compound	symmetry	system	functional	result
trigonal Ga₈Se₇S	#156	(0001)-plane biaxial strain: -0.5%	PBE+D3(BJ)	atomic volume 23.9 Å³/atom
trigonal SnAuAg₂	#156	with the lattice vectors of Ag₂CuSn	DFT-PBEsol	mean Fermi velocity ⟨vF⟩ 9.927 10⁵ m/s
tetragonal PbZrSr₂O₆	#123	-	rSCAN	computed Eg 1.98 eV
orthorhombic NbZr₂HfS₈	#25	-	DFT-PBE	lowest zone-center optical phonon frequency (negative if imaginary) -103.0 1/cm
Cd3HgTe4	P-43m	-	DFT-PBEsol	a 6.501 Å; mass per unit volume 6.334 g/cc; nearest-neighbor distance averaged over all atoms 2.814 Å; minimum distance from Hg to its nearest neighbors 2.825 Å; distance from mercury to the furthest atom in its first coordination sphere 2.825 Å
HfZrAl3C4	P-6m2	-	PET-OMat-S (machine-learned potential)	atomic volume 12.0 Å³/atom
cassiterite (SnO₂)	-	-	SevenNet-l3i5 (machine-learned potential)	lowest zone-center optical phonon frequency (negative if imaginary) 112.1 1/cm
monoclinic Ni₂PdCoGe₄	#6	+1.5% uniaxial deformation along [100], cell otherwise fixed	DFT-PBEsol	nearest-neighbor distance averaged over all atoms 2.357 Å; minimum distance from Pd to its nearest neighbors 2.419 Å; distance from palladium to the furthest atom in its first coordination sphere 2.901 Å
In5GaTe6	-	sheet	HSE06@PBE	EA 3.74 eV
monoclinic HgMgS₁₀	#12	-	PBE+D3(BJ)	atomic volume 22.0 Å³/atom
tetragonal TaTiO₄	#115	-	rSCAN	density of electronic states g(E) within roughly 0.2 eV on either side of the Fermi level 0.452 states/eV per atom; electron spin polarization in an energy window around EF 80.63 %; highest spin moment of any atom 0.756 Bohr magnetons
hexagonal GaIn₃N₄	#186	-	GFN1-xTB (tight binding)	atomic volume 16.1 Å³/atom
trigonal CSi₃	#156	1.5 GPa	DFT-r2SCAN	mass per unit volume 2.593 g/cc; nearest-neighbor distance averaged over all atoms 2.058 Å; average C-site bond length (4 nearest neighbors) 2.036 Å
tetragonal MoWSe₆	#99	-	DFT-HSE06	computed Eg 0.00 eV
LaB6	Pm-3m	+1.5% shear strain between [110] and [001]	rev-vdW-DF2	computed Eg 0.00 eV
orthorhombic Ni₂PtMn	#25	-	DFT-PBEsol	density of electronic states g(E) within roughly 0.2 eV on either side of the Fermi level 1.127 states/eV per atom; mean Fermi velocity ⟨vF⟩ 2.325 10⁵ m/s; electron spin polarization in an energy window around EF -6.08 %; highest spin moment of any atom 3.294 Bohr magnetons